DFT results

formula  symmetry  system  method  remark  result
alpha-quartz silica  -  Os substitutional on Si, charge +1, spin 1/2, about C2 symmetry, nucleus: Si with 4 O at 1.60 to 1.62 Å, 5.56 Å from the atom with the most spin, mean of 2 alike  DD-PBE0 on HSE06 geometries  the isotropic part lacks core polarization  isotropic ²⁹Si hyperfine coupling a -0.24 MHz; axial ²⁹Si hyperfine coupling b (A∥ = a + 2b) -0.11 MHz
LaAg2  Imma, no. 74  structure optimized with r2SCAN, axes chosen so that c > b > a  LAK  -  mean Fermi velocity 4.46 ×10⁵ m/s